{"formula": "rhombohedral CdPb₂SnTe₄", "sg": "R3m, rhombohedral", "xc": "HSE06 hybrid DFT", "calculated band gap E_g [eV]": 0.57}